Simulation summary

Experiment gives unstrained AlN (wurtzite, P63mc) a band gap of 6.2 eV (300 K, direct). Within r2SCAN+D3(BJ), wurtzite AlN (space group P63mc) (+0.5% biaxial strain in the (0001) plane) is found to have a computed bandgap of 4.9 eV. Measurements on unstrained Ru (hexagonal, P63/mmc) find a band gap of 0 eV (a metal, no gap). hexagonal close-packed Ru (biaxial ε_∥ = +0.75%, (10-10) plane) was studied in PBEsol, where its computed bandgap equals 0.0 eV. As measured, Ta2O5 (phase not stated) has a band gap of 4.0 eV (n-type). Within PBE, Ta₂O₅ (space group Pmm2) is found to have a computed bandgap of 2.0 eV. 2H-CuInO2 (space group P63/mmc) (-3.6% biaxial strain in the (0001) plane, other dimensions held) was studied in GW (G0W0@PBE), where its computed bandgap equals 1.8 eV.